Computed values

## CoB (Pnma, No. 62), +1.6% biaxial strain in the (001) plane, other dimensions held
HLE17 results
density of states within about 0.2 eV of the Fermi level: 0.233 states/eV per atom

## CsSiH2 (C2)
PBEsol results
calculated band gap: 2.25 eV